crystal	theory	remark	bond dissociation energy at 0 K [eV]
the gas-phase dissociation Ni(OH)2 → Ni(OH) + OH	B2GP-PLYP-D3(BJ)//ωB97X-D3(BJ)	not checked against measurements; spin-contaminated; an electronic state is unsure	4.43